We ran r²SCAN on MgAl2GeN4 in I-42m and found that its temperature coefficient of the valence band edge at room temperature (fixed lattice) is 0.29 meV/K, its VBM ZPR (fixed lattice) is 215 meV and its VB edge energy shift ΔE_v at room temperature excluding lattice expansion is 258 meV.
When ilmenite-type CuVO3 in R-3 is calculated with r²SCAN, the slope of the CB edge energy vs. temperature at room temperature in a fixed cell is -0.18 meV/K, the conduction band edge shift due to zero-point motion in a fixed cell is -70 meV and the conduction band edge shift at room temperature (fixed lattice) is -99 meV.
When Y3CuGeS7 in P63 is calculated with r²SCAN, the temperature coefficient of the valence band edge at room temperature (fixed lattice) is 0.26 meV/K, the VBM ZPR (fixed lattice) is 68 meV and the VB edge energy shift ΔE_v at room temperature excluding lattice expansion is 115 meV.
We ran r²SCAN on HfZr3O8 in I-42m and found that its slope of the CB edge energy vs. temperature at room temperature in a fixed cell is -0.06 meV/K, its conduction band edge shift due to zero-point motion in a fixed cell is -174 meV and its conduction band edge shift at room temperature (fixed lattice) is -174 meV.
We ran r²SCAN on Cu2Ga2TeS3 in C2 and found that its slope of the CB edge energy vs. temperature at room temperature in a fixed cell is -0.17 meV/K, its conduction band edge shift due to zero-point motion in a fixed cell is -31 meV and its conduction band edge shift at room temperature (fixed lattice) is -67 meV.
We ran r²SCAN on In7AlSb8 in F-43m and found that its temperature coefficient of the valence band edge at room temperature (fixed lattice) is 0.14 meV/K, its VBM ZPR (fixed lattice) is 13 meV and its VB edge energy shift ΔE_v at room temperature excluding lattice expansion is 48 meV.
We ran r²SCAN on BaTiO3 in Amm2 and found that its slope of the CB edge energy vs. temperature at room temperature in a fixed cell is 0.00 meV/K, its conduction band edge shift due to zero-point motion in a fixed cell is -176 meV and its conduction band edge shift at room temperature (fixed lattice) is -162 meV.
When Ba2ZnTeO6 in Fm-3m is calculated with r²SCAN, the slope of the CB edge energy vs. temperature at room temperature in a fixed cell is 0.04 meV/K, the conduction band edge shift due to zero-point motion in a fixed cell is -80 meV and the conduction band edge shift at room temperature (fixed lattice) is -65 meV.
When InSiTe3 in P-31m is calculated with r²SCAN, the temperature coefficient of the valence band edge at room temperature (fixed lattice) is 0.11 meV/K, the VBM ZPR (fixed lattice) is 17 meV and the VB edge energy shift ΔE_v at room temperature excluding lattice expansion is 42 meV.
We ran r²SCAN on Hf3GeO8 in I-42m and found that its slope of the CB edge energy vs. temperature at room temperature in a fixed cell is -0.45 meV/K, its conduction band edge shift due to zero-point motion in a fixed cell is -260 meV and its conduction band edge shift at room temperature (fixed lattice) is -334 meV.
When Ca2HfO4 in Pbam is calculated with r²SCAN, the temperature coefficient of the valence band edge at room temperature (fixed lattice) is 0.40 meV/K, the VBM ZPR (fixed lattice) is 293 meV and the VB edge energy shift ΔE_v at room temperature excluding lattice expansion is 358 meV.
When ScAlCO in P6_3mc is calculated with r²SCAN, the temperature coefficient of the valence band edge at room temperature (fixed lattice) is 0.09 meV/K, the VBM ZPR (fixed lattice) is 102 meV and the VB edge energy shift ΔE_v at room temperature excluding lattice expansion is 113 meV.